Calculated properties

- Ba₂SrCaSe₄ [No. 10]: HISS calculated minimum direct band gap 3.152 eV
- LaNiAl₃ [No. 119]: SevenNet-l3i5 (machine-learned potential) formation energy from the elements -0.49 eV per atom
- SrTa2O6 [P4/mmm]: HSE06 hybrid DFT formation energy from the elements -3.11 eV per atom
- TaNbMo₃ [No. 107]: HSE06 hybrid DFT calculated bandgap 0.00 eV
- Cd₂AgAlTe₄ [No. 121]: DFT (PBEsol) bulk modulus B_0 45 GPa
- BeCd₃Te₃Se [No. 160]: HSE06 hybrid DFT mass density 5.586 g/cm³, average distance from each atom to its closest neighbor 2.517 Å, cell parameter a 8.825 Å, lattice constant c 10.69 Å, mean nearest-neighbour distance of Se 2.279 Å, mean nearest-neighbour distance of Te 2.489 Å
- SnCdSe₂ [No. 59]: r2SCAN meta-GGA (remark: doubtful) imaginary refractive index (589 nm) 2.054
- Sr₄As₂ClBr [No. 10]: EV93 (remark: doubtful) CBM effective mass 0.49 m₀
- Ta₃NbNi₂ [No. 38]: r2SCAN meta-GGA volume 15.4 A^3/atom
- Ti₆Ru₂ZnCd₃ [No. 107]: MACE-MPA-0 (machine-learned potential) (remark: doubtful: it relaxed to a cell whose proportions differ from the given one's by over 8%) speed of sound (shear waves, polycrystal) 2.370 km s⁻¹, θ_D from the mean sound velocity 307.3 K
- B₂CSe [No. 122]: DFT (PBEsol) (remark: without LO-TO splitting) highest phonon wavenumber at q = 0 (without LO–TO splitting) 984 1/cm
- MgV₄AlC₂ [No. 187]: DFT-LDA electronic DOS in a window of about ±0.2 eV centered on the Fermi energy 0.569 states/eV per atom
- TiV₃ [No. 123], on the lattice of TiNb3: DFT-LDA magnetization M 0.00 μB/atom
- LaAuAs [No. 194]: r2SCAN meta-GGA (remark: without LO-TO splitting) highest phonon wavenumber at q = 0 (without LO–TO splitting) 190 1/cm
- Pt₅Li [No. 123]: HSEsol calculated bandgap 0.00 eV
- SnSi3 [P-6m2], +1% uniaxial strain along [0001]: r²SCAN+rVV10 electronic DOS in a window of about ±0.2 eV centered on the Fermi energy 0.101 states/eV per atom